* Fe1 Pd6 Pt2 (#12), [001], [010] shear strain component = +4.5%: PET-OMat-S (machine-learned potential) elastic strain energy 8.055 meV atom⁻¹, shear stress σ_s 3.824 GPa
* Li6 O6 U1 (#166), +3% equibiaxial strain in (0001): GGA-PBEsol (remark: without LO-TO splitting) highest optical phonon frequency at Γ 688 cm⁻¹
* Hf2Co3Si (P63/mmc): rMS-RPBEl formation energy from the elements -0.63 eV per atom
* B1 C1 Ga2 Nb4 (#149): PET-OMAD-S (machine-learned potential) S-wave velocity of the polycrystalline material 3.525 km/s, θ_D from the mean sound velocity 477.8 K
* Mo1 S4 Sr1 (#141), +1.5% equibiaxial strain in (001): HSE06 computed minimum direct band gap 1.956 eV, harmonic average of the effective mass of holes over crystal directions 1.897 m_e, elastic strain energy 1.207 meV atom⁻¹, mean in-plane stress σ_∥ (positive = tensile) 0.554 GPa
* Ag3 Al1 Pd4 (#139): N12 density of states within about 0.2 eV of the Fermi energy 0.233 states/eV per atom
* Fe2 O7 P2 (#12): GGA-PBEsol (remark: doubtful: the gap is so narrow that the bands may be inverted) average electron effective mass 8.85 m_e
* H3 In1 (#167), pressurized to 10 GPa: PET-OMAD-S (machine-learned potential) average volume per atom 8.8 Å3/atom
* Fe2 Ni5 Pd2 (#12), -1.5% equibiaxial strain in (010): HSE06 density of states within about 0.2 eV of the Fermi energy 0.315 states/eV per atom, near-E_F spin polarization -35.97 %, max. atomic spin moment m_s 3.446 μ_B
* Co1 Pt3 (#221), uniaxial strain ε = +1% along [001]: GGA-PBEsol M_orb for the most magnetic atomic species 0.056 μ_B, elastic strain energy 1.004 meV atom⁻¹, uniaxial tensile stress (negative in compression) 2.282 GPa
* LaFeSi (P4/nmm), -1.5% biaxial strain in the (100) plane: r²SCAN density of states within about 0.2 eV of the Fermi energy 0.898 states/eV per atom, elastic strain energy 3.391 meV atom⁻¹, mean in-plane stress σ_∥ (positive = tensile) -1.908 GPa
* C2 Hg1 N2 Se2 (#14), -3% [010] uniaxial strain, lateral dimensions fixed: r2SCAN+D4 computed minimum direct band gap 2.571 eV
* Ge2 H7 N1 S1 (#9): r2SCAN+rVV10 harmonic average of the effective mass of holes over crystal directions 1.706 m_e
* Br2 K1 Tl1 (#166), lattice parameters set to KTlI2 values: HSE06 stiffness matrix element C33 12.61 GPa, stiffness matrix element C44 3.76 GPa, ν_VRH 0.194, polycrystalline longitudinal elastic wave velocity v_l 1.727 km/s, S-wave velocity of the polycrystalline material 1.064 km/s, θ_D from the mean sound velocity 97.92 K
* Na1 O9 Rb2 Ta3 (#164): TASK (remark: doubtful) harmonic average of the effective mass of holes over crystal directions 1.497 m_e
* C2H12B2N2 (P21/c): BEEF-vdW harmonic average of the effective mass of holes over crystal directions 2.790 m_e
* Cs2NpBr6 (Fm-3m): MACE-MPA-0 (machine-learned potential) (remark: not the ground state) average volume per atom 41.4 Å3/atom
* C16H12N8Se2 (P-1): HSE06+D3 (remark: doubtful) harmonic average of the effective mass of holes over crystal directions 3.866 m_e
* Ni5PbAs (P4/mmm), on the lattice of Ni5GeAs: HSE06 density of states within about 0.2 eV of the Fermi energy 0.334 states/eV per atom
* As2 S3 (#11), lattice parameters set to Sb2S3 values: r2SCAN+D3(BJ) average electron effective mass 0.15 m_e
* Ag2 Hg1 S2 Sn1 Te2 (#39): PET-OMat-S (machine-learned potential) Voigt–Reuss–Hill shear modulus 13.94 GPa, VRH-averaged elastic modulus E 37.33 GPa, ν_VRH 0.339, polycrystalline longitudinal elastic wave velocity v_l 3.106 km/s, S-wave velocity of the polycrystalline material 1.534 km/s, θ_D from the mean sound velocity 165.1 K
* Ge3 Si5 (#25): r²SCAN computed minimum direct band gap 0.791 eV
* Ag1 Co4 Ni3 (#156), -2.25% equibiaxial strain in (0001): AM05 density of states within about 0.2 eV of the Fermi energy 1.024 states/eV per atom, near-E_F spin polarization -66.21 %, max. atomic spin moment m_s 1.631 μ_B
* C8H4N2S2 (#14), pressurized to 6 GPa: r2SCAN+D4 average electron effective mass 3.38 m_e
* Co2 Ga1 Ni1 (#123): r²SCAN formation energy from the elements -0.12 eV per atom
* CuSiS2Se (C2/m): r2SCAN+rVV10 density of states within about 0.2 eV of the Fermi energy 0.599 states/eV per atom
* KCrOsO6 (P312): GGA-PBEsol (remark: doubtful) formation energy from the elements -1.48 eV per atom
* TiSnS2Se2 (C2/m): LDA average volume per atom 21.0 Å3/atom
* O6 Pb2 Ti1 Zr1 (#25): LDA (remark: doubtful) average electron effective mass 1.02 m_e
* Pb1 Se1 Sn1 Te1 (#10): SOGGA formation energy from the elements -0.36 eV per atom
* Ga6 Mn1 Rh5 (#71), lattice parameters set to MnCo5Ga6 values: HSE03 computed band-gap energy 0.00 eV
* Ti4B3C (Pm-3m): BLYP density of states within about 0.2 eV of the Fermi energy 0.522 states/eV per atom